Calculated properties

compound, symmetry, system, theory, remark, surface energy [J/m²], experiment
(001) alpha-PbF2 surface, -, 11.5-Å-thick slab, GGA-PBEsol, doubtful: it includes the strain energy of another functional's geometry, 0.4, -
(11-20) Sn3SeTe2 surface, P-3m1, 4.4-Å-thick slab, GGA-PBEsol, -, 0.3, -
Pb3S2Se, P-3m1, "(11-20) surface, 6.3 Å film", GGA-PBEsol, -, 0.6, -
(100) BaSrZr2O6 surface, I-42m, 11.6-Å-thick slab, SevenNet-0 (machine-learned potential), -, 1.0, -
(110) bcc Nb surface, -, 9.2-Å-thick slab, PET-OMAD-S (machine-learned potential), -, 2.1, "Nb (Im-3m): mean surface energy = 2.1 J/m² (high temperature, near melting point)"
(100) GeSi2C2Sn surface, I-4m2, 6.9-Å-thick slab, r2SCAN meta-GGA, -, 1.4, -
(100) PtNiGe surface, I-4m2, 7.7-Å-thick slab, GGA-PBEsol, doubtful: it includes the strain energy of another functional's geometry, 1.7, -
GaAlB2N4, P3m1, "(11-20) surface, 5.8 Å film", DFT-LDA, -, 0.8, -
InGaP2, Pmn21, "(100) surface, 4.0 Å film", PET-OMat-S+D3(BJ) (machine-learned potential), -, 0.7, -
(110) Fe2CoNiB2 surface, Fmm2, 3.5-Å-thick slab, DFT-LDA, -, 3.1, -
(010) Al2GeSiO7 surface, Cm, 3.9-Å-thick slab, GGA-PBEsol, -, 2.2, -
(110) face-centered cubic Hf surface, -, 9.4-Å-thick slab, optB86b-vdW, doubtful: it includes the strain energy of another functional's geometry, 2.0, -
(10-10) wurtzite GaAs surface, -, 13.7-Å-thick slab, revPBE+D3(BJ), doubtful: it includes the strain energy of another functional's geometry, 0.9, "GaAs (zinc-blende, F-43m): surface energy = 0.86 J/m² ((110) face)"
zinc-blende InSb, F-43m, "(110) surface, 9.4 Å film", r2SCAN meta-GGA, doubtful: it includes the strain energy of another functional's geometry, 0.4, -
(100) bronze-phase TiO2 surface, -, 17.3-Å-thick slab, PBEsol+U, doubtful: it includes the strain energy of another functional's geometry, 0.9, "TiO2 (rutile, P42/mnm): mean surface energy = 2.2 J/m² (calorimetry)"
ZrTa5C6, C2/m, "(100) surface, 4.8 Å film", GGA-PBE, -, 3.6, -
(100) SnSi surface, I-4m2, 8.0-Å-thick slab, GGA-PBE, -, 0.6, -
KInS2, R-3m, "(11-20) surface, 7.8 Å film", GGA-PBEsol, -, 0.3, -
TaNbN2, P-6m2, "(11-20) surface, 8.9 Å film", GGA-PBE, doubtful: it includes the strain energy of another functional's geometry, 2.6, -
(110) B1 NbC surface, -, 11.0-Å-thick slab, WC, doubtful: it includes the strain energy of another functional's geometry, 3.3, NbC (Fm-3m): mean surface energy = 2.35 J/m²
MgHgZnS3, P3m1, "(11-20) surface, 4.0 Å film", GGA-PBEsol, -, 0.3, -
(100) HInO2 surface, Pmn21, 6.5-Å-thick slab, SevenNet-0+D3(BJ) (machine-learned potential), -, 1.3, -
(001) Fe surface, Fm-3m, 7.3-Å-thick slab, MEAM (force field), -, 2.3, Fe (phase not stated): mean surface energy = 2.08 J/m² (at the melting point)
Ru2PtNi, Pmmm, "(110) surface, 6.5 Å film", optB88-vdW, -, 2.3, -
(100) rutile VO2 surface, -, 11.3-Å-thick slab, r2SCAN meta-GGA, doubtful: it includes the strain energy of another functional's geometry, 0.7, -
B20 RhSi, P213, "(001) surface, 9.4 Å film", GGA-PBEsol, doubtful: it includes the strain energy of another functional's geometry, 1.7, -
(010) In3P2Sb surface, Imm2, 19.3-Å-thick slab, GGA-PBE, doubtful: it includes the strain energy of another functional's geometry, 0.6, -
InGa2PSb2, I-4m2, "(100) surface, 6.4 Å film", PBEsol+D3(BJ), doubtful: it includes the strain energy of another functional's geometry, 0.8, -
(001) MnP-type NiGe surface, -, 11.7-Å-thick slab, DFT-LDA, doubtful: it includes the strain energy of another functional's geometry, 1.9, -
InZrCN, P4/mmm, "(110) surface, 7.0 Å film", DFT-LDA, doubtful: it includes the strain energy of another functional's geometry, 1.3, -
(100) Si5C2Ge3 surface, I-4m2, 5.4-Å-thick slab, DFT-LDA, doubtful: it includes the strain energy of another functional's geometry, 1.2, -
LiC6, P6/mmm, "(10-10) surface, 7.5 Å film", PBE+D3(BJ), doubtful: it includes the strain energy of another functional's geometry, 4.1, -